Simulation summary

According to PBEsol, TiNi6Ge (P4/mmm, No. 123) has a density of states N(E) averaged over approximately EF ± 0.4 eV of 0.604 states/eV per atom.
According to HSE12s, P at the C position (site 4 of 4) in Ta4V3C7 (R-3m, No. 166) (14.3% P) has a density of states N(E) averaged over approximately EF ± 0.4 eV of 0.376 states/eV per atom.
At the HSE06 level, FePd3 (P63/mmc, No. 194) shows a density of states N(E) averaged over approximately EF ± 0.4 eV of 0.374 states/eV per atom, a spin polarization ratio near the Fermi energy of -37.67 % and a maximum atom-resolved spin moment of 3.819 μB. Experimentally, FePd3 (AuCu3 type, Pm-3m) has an ordered moment of 2.73 μB (for Fe, literature value, atomic order possibly incomplete).
At the mBEEF level, Si substituting for Sb in LaNiSb (P63/mmc) (1 in 8) shows a density of states N(E) averaged over approximately EF ± 0.4 eV of 0.537 states/eV per atom.
At the rVV10 level, a neutral Pt vacancy in IrPt2S6 (C2/m, No. 12) (27-atom cell) shows a density of states N(E) averaged over approximately EF ± 0.4 eV of 0.454 states/eV per atom.
At the HSE06 level, Mo3Al8 (C2/m, No. 12) shows a density of states N(E) averaged over approximately EF ± 0.4 eV of 0.071 states/eV per atom.
At the r2SCAN level, Mn at the Co position in CoPt7 (Fm-3m, No. 225) (1 in 4) (remark: doubtful) shows a density of states N(E) averaged over approximately EF ± 0.4 eV of 0.956 states/eV per atom, a spin polarization ratio near the Fermi energy of -11.73 % and a net spin magnetisation per cell of 18.33 μB.
At the SCAN level, HfScGe2Sb2 (Imma) shows a density of states N(E) averaged over approximately EF ± 0.4 eV of 0.423 states/eV per atom.
According to PBEsol, Ag at the Au position in AuZnGe (F-43m, No. 216) (1 in 8) has a density of states N(E) averaged over approximately EF ± 0.4 eV of 0.280 states/eV per atom.
At the HSE06 level, Mg3Cu2Zn2P4 (P-3m1, No. 164) shows a density of states N(E) averaged over approximately EF ± 0.4 eV of 0.021 states/eV per atom.
According to rev-vdW-DF2, B20 PtAl (P213) has a density of states N(E) averaged over approximately EF ± 0.4 eV of 0.240 states/eV per atom.
According to rev-vdW-DF2, neutral antisite S on the Sn sublattice (site 1 of 2) in TiSn2PtS8 (P2/m, No. 10) (24-atom cell) has a density of states N(E) averaged over approximately EF ± 0.4 eV of 0.209 states/eV per atom.
According to PBEsol, La at the Mo position in δ1-MoN (25% La) has a density of states N(E) averaged over approximately EF ± 0.4 eV of 0.371 states/eV per atom.
At the r2SCAN level, Ge substituting for Ga (site 1 of 2) in FeIr4ZnGa2 (P4/mmm) (1 in 8) (remark: doubtful: the average over energy may be far from the value at the Fermi level itself, and can even change the other way) shows a density of states N(E) averaged over approximately EF ± 0.4 eV of 0.217 states/eV per atom and a spin polarization ratio near the Fermi energy of -5.38 %.
At the PBEsol level, Au at the Ag position (site 2 of 2) in AgAl5 (P3m1, No. 156) (1 in 8) shows a density of states N(E) averaged over approximately EF ± 0.4 eV of 0.375 states/eV per atom.
At the PBEsol level, Co3NiGe8 (C2, No. 5) shows a density of states N(E) averaged over approximately EF ± 0.4 eV of 0.355 states/eV per atom.